{"compound": "Al₄SbBi₃", "space_group": "P4̄3m, no. 215", "method": "HSE06", "computed smallest direct gap [eV]": 0.726, "hole mass (harmonic mean over directions) [m_e]": 0.085, "shear modulus (Hill average) [GPa]": 28.24, "Young's modulus (Hill average) [GPa]": 70.86, "elastic constant C11 [GPa]": 74.39, "elastic constant C12 [GPa]": 34.98}